Computed values

crystal; space group; case; experiment; method; remark; result
Al5In3Ga4As12; P1; -; -; WC; doubtful: it includes the strain energy of another functional's geometry; E_form -0.32 eV per atom
SrPd₂As₂; I4/mmm, tetragonal; neutral strontium vacancy defect (VSr), 25-atom supercell; -; PBE; -; electronic DOS in a window of about ±0.4 eV centered on the Fermi energy 0.512 states/eV per atom
In₄GaAlN₆; P3m1, trigonal; neutral indium vacancy defect (VIn) (site 3 of 4), 36-atom supercell; -; PBE+D3(BJ); doubtful: the moment doesn't fit the electron count, so bands are partly filled on this k-mesh; "total spin moment per cell 2.019 Bohr magnetons; maximum local spin moment 0.471 Bohr magnetons"
MnFePtCo; P4mm, tetragonal; -; -; PBEsol; -; total magnetic moment per atom 2.11 μB per atom
TiZrPTe₂; R3m, rhombohedral; nanosheet, 1 monolayer; -; LDA; -; E_form -1.06 eV per atom
WSSe; -; Bi substituting for Se in a sheet, 14.3% Bi; -; HSE06; doubtful; EA 4.63 eV
AlN; F-43m; Se substituting for N, 1 in 16; -; LAK; -; computed occupied-unoccupied gap 0.000 eV
Ga2PAs; Pmn21; (100) surface, 4.0 Å film; -; MS2; doubtful: it includes the strain energy of another functional's geometry; surface formation energy 0.58 J m⁻²
SnSeTe (112̄0); P3m1, trigonal; 4.1 Å thick; -; PBEsol; -; electronic DOS in a window of about ±0.2 eV centered on the Fermi energy 0.652 states/eV per atom
corundum-type indium sulfide (101̄1); -; 5.5 Å thick; -; HSE06@PBE; -; EA 4.54 eV
TiSi; -; (010) film, about 10 Å thick; -; SCAN; -; electronic DOS in a window of about ±0.2 eV centered on the Fermi energy 0.620 states/eV per atom
PtNiGeSi (100); Pmn2₁, orthorhombic; 3.6 Å thick; -; WC; -; electronic DOS in a window of about ±0.2 eV centered on the Fermi energy 0.636 states/eV per atom
TaCr2; P63/mmc; (10-10) surface, 4.2 Å film; -; r2SCAN; doubtful; electronic DOS in a window of about ±0.2 eV centered on the Fermi energy 1.448 states/eV per atom
wurtzite aluminum phosphide (101̄0); P6₃mc, hexagonal; 13.4 Å thick; -; r2SCAN; -; EA 3.82 eV
stannite CZTS; -; indium atom occupying a tin lattice site (InSn), 1 in every 4 substituted; -; MACE-MPA-0+D3(BJ) (machine-learned potential); -; substitution energy -0.27 eV
zinc-blende gallium arsenide; -; -; band gap 1.4 eV (cubic, 298 K); PBE+D3; -; computed energy band gap 0.28 eV
Sc₃Ga₂N₅; C2/m, monoclinic; -; -; PET-OMAD-S+D3(BJ) (machine-learned potential); -; lowest optical phonon frequency at Γ (imaginary shown as negative) 132.1 cm-1
CsRbNaScF6; F-43m; -; -; r2SCAN; doubtful; effective mass of electrons 7.48 m0
InGaN₂; P3m1, trigonal; -; -; PET-OMat-S+D3(BJ) (machine-learned potential); -; cell volume per atom 13.6 Å³/atom
Y₂ScInN₄ (100); I4/mmm, tetragonal; 11.9 Å thick; -; PBE; -; "mean NN distance 2.286 Å; height difference between the highest and lowest nuclei in the film 9.586 Å; smallest interatomic separation 2.167 Å"
SrAl4; I4/mmm; Y substituting for Sr, 1 in 5; -; r2SCAN; -; electronic DOS in a window of about ±0.4 eV centered on the Fermi energy 0.320 states/eV per atom
2H-LiNbS₂ (101̄0); -; 11.5 Å thick; -; PBEsol; -; "mean NN distance 2.452 Å; height difference between the highest and lowest nuclei in the film 10.64 Å; smallest interatomic separation 2.398 Å"
HfZrO4; P-421m; -; -; HSE06@PBE; -; computed energy band gap 5.70 eV
germanium-I (001); -; H-terminated 17.1 Å slab; -; PBEsol; -; "film thickness t between the outermost non-hydrogen atom centers 15.49 Å; d_min (non-H atoms only) 2.435 Å"